Formula  Symmetry  Theory  Theoretical band-gap energy [eV]
Zr-Ta-W-Mo compound ZrTaWMo  Pm, no. 6  PBEsol+DMFT  0.00